DFT results

monoclinic AlNbO₄, uniaxial strain ∥ [010]: -0.75% by r²SCAN+D3(BJ) (remark: doubtful) → electron band mass 1.35 m₀
C₆H₂B₂Cl₂S₄ (space group P1̄), P = 2 GPa by HSE06+D3 (remark: doubtful) → electron band mass 2.75 m₀
Yb₂O₂S (space group P3̄m1), P = 3 GPa by LAK → electron band mass 0.68 m₀
Tl₂VSCl₅ (space group I4mm) by r2SCAN meta-GGA → electron band mass 1.79 m₀
Hf₂Sn₂SSe₇ (space group P3m1) by rev-vdW-DF2 → electron band mass 0.42 m₀
LiNbRuGe (space group F4̄3m) by r2SCAN meta-GGA → electron band mass 0.34 m₀
Mg₂SnSiAs₄ (space group I4̄2m) by r2SCAN meta-GGA → electron band mass 0.08 m₀
33R-SiC (space group R3m), -1.2% biaxial strain in the (10-10) plane by r2SCAN meta-GGA → electron band mass 0.46 m₀ [lab value: unstrained SiC (alpha, wurtzite, P63mc): electron mass 0.6 m_e (300 K)]
Ga₂S₃ (space group Cm), uniaxially strained by +1.6% along [001], zero transverse strain by GLLB-SC → electron band mass 0.38 m₀
A-type Y₂O₃ (space group P3̄m1), uniaxial strain ∥ [112̄0]: -2% by GLLB-SC → electron band mass 0.89 m₀
PN₂Cl₅ (space group P1) by DFT-LDA (remark: doubtful) → electron band mass 3.24 m₀
Cu2Ga4AsPSe4 (space group C222) by r2SCAN meta-GGA → electron band mass 0.07 m₀
GaAl₄AsSb₄ (space group Imm2), P = 2 GPa by r2SCAN meta-GGA → electron band mass 0.16 m₀
C4H10N2O2 (space group Pnma) by rVV10 → electron band mass 2.12 m₀
C6H6TlIO2 (space group P-1), on the lattice of C6H6AlIO2 by vdW-DF2 → electron band mass 0.94 m₀
α-SnSe (space group Pnma), +2.4% [100]/[010] shear strain by r²SCAN+rVV10 → electron band mass 0.20 m₀